DFT results

Q: What does DFT (PBEsol) give for WSiC2 (P63mc) (-3% biaxial strain in the (11-20) plane, other dimensions held)?
A: The N(E) within ~0.2 eV of E<sub>F</sub> is 0.442 states/eV per atom, the ΔE vs. the undeformed cell is 39.77 meV atom⁻¹ and the mean in-plane stress (negative in compression) is -19.47 GPa.

Q: What does MACE-MPA-0+D3(BJ) (machine-learned potential) give for BaSrBi<sub>4</sub>O<sub>12</sub> (P2/m)?
A: The bulk modulus is 64 GPa.

Task: estimate the PBE+D3(BJ) result for In<sub>3</sub>GaSe<sub>3</sub>S (P3m1) ((0001) plane strained biaxially by +3%) (remark: without LO-TO splitting).
Answer: maximum zone-center phonon frequency (no LO-TO splitting) 256 cm⁻¹

Task: estimate the DFT (PBEsol) result for Re<sub>3</sub>P (I-42m).
Answer: D<sub>calc</sub> 17.77 g/cc, average nearest-neighbor distance ⟨d<sub>NN</sub>⟩ 2.411 Å, a-axis lattice constant 9.502 Å, c 4.882 Å and first-shell ⟨d⟩ at the Re site 2.815 Å

Task: estimate the WC result for Ba<sub>3</sub>PBi (P-6m2).
Answer: calculated band gap 0.16 eV

Q: What does DFT-LDA give for KScBr<sub>4</sub> (Cmmm) (sheared by +3% between the [001] and [100] axes)?
A: The m<sub>h</sub>* (harmonic average over directions) is 2.022 mₑ, the ΔE vs. the undeformed cell is 1.957 meV atom⁻¹ and the τ is 0.649 GPa.

Task: estimate the PET-OMAD-S (machine-learned potential) result for Pb<sub>2</sub>AsTaO<sub>6</sub> (Amm2) (under uniaxial strain of +2% in the [001] direction).
Answer: average volume per atom 14.8 Å³/atom

Q: What does DFT (PBE) give for AgIn<sub>4</sub> (Ccce)?
A: The D<sub>calc</sub> is 7.194 g/cc, the average nearest-neighbor distance ⟨d<sub>NN</sub>⟩ is 2.906 Å, the a-axis lattice constant is 6.450 Å, the lattice parameter b is 12.58 Å, the c is 6.454 Å and the Ag-site bond length averaged over the 8 nearest neighbours is 2.918 Å.

Task: estimate the DFT (PBE) result for Y<sub>2</sub>Mn<sub>2</sub>O<sub>7</sub> (Fd-3m) (FM ordering).
Answer: maximum site-projected spin moment 2.963 μ_B

Task: estimate the DFT-LDA result for a nanosheet of PbI<sub>2</sub>.
Answer: calculated smallest direct gap 2.763 eV

Task: estimate the DFT (PBEsol) result for CaAu<sub>5</sub> (P6/mmm).
Answer: average volume per atom 20.1 Å³/atom

Q: What does PET-OMat-S (machine-learned potential) give for Cd6S5Te (P3m1)?
A: The enthalpy of formation is -0.59 eV per atom.